compound, functional, remark, rigid work of separation [J m-2], equilibrium interlayer distance d_eq [Å], contact work function [eV], vacuum-level shift ΔE_vac upon sheet adsorption [eV]
TaN (110)/ML PdSe₂ contact, r2SCAN+rVV10, the sheet didn't stay whole, 4.83, 2.36, 4.43, 0.800